Within r²SCAN, tetragonal TiFe2Al5 (I4/mmm, no. 139) is found to have a volume of 14.1 Å³/atom.
monoclinic CuIn15Sb8P8 (C2, no. 5) was studied in r2SCAN+rVV10, where its volume equals 29.0 Å³/atom.
Within r2SCAN0, cubic Sr6HfO8 (Fm-3m, no. 225) is found to have a calculated least direct gap of 6.15 eV, a density of 5.38 g/cm³ and an energy above competing phases of 23 meV/atom.
A Zn_i center in orthorhombic Zr6O2N (Pnnm, no. 58) was studied in r²SCAN, where its binding energy of one added Zn atom equals -2.42 eV, its voltage for one added Zn atom equals -1.21 V, its volume that one added Zn atom takes up equals 18.0 Å³ and its change of the cell's net moment with one Zn atom added equals 0.00 μB.
monoclinic Cu3Ga3Te4Se2 (C2, no. 5) was studied in r²SCAN, where its energy of formation equals -0.41 eV/atom.
Within r²SCAN, triclinic Fe11Ti5O24 (P1, no. 1) is found to have a shear modulus of 77 GPa and a Young's modulus of 206 GPa.
orthorhombic PbSnO2 (Pmmn, no. 59) was studied in r2SCAN+rVV10, where its shear modulus equals 9 GPa and its Young's modulus equals 25 GPa.
CaMoO4 (I41/amd) was studied in r2SCAN+rVV10, where its shear modulus equals 30 GPa and its Young's modulus equals 81 GPa. In experiments on CaMoO4 (I41/a), the shear modulus is 40 GPa and the Young's modulus is 103 GPa.
rhombohedral NdGaTe2 (R-3m, no. 166) was studied in r²SCAN, where its shear modulus equals 23 GPa and its Young's modulus equals 55 GPa.
tetragonal Pd3Pt2 (I4/mmm, no. 139) was studied in PBEsol, where its net moment equals 0.00 μB/atom.
an orthorhombic Bi3TeO7(011) slab (C2221, no. 20) was studied in r²SCAN (remark: perhaps lowered by a distortion), where its surface energy equals 0.07 J/m2.
orthorhombic MgMo2O5 (Cmcm, no. 63) was studied in r2SCAN+U, where its density equals 4.89 g/cm³ and its energy above competing phases equals 95 meV/atom.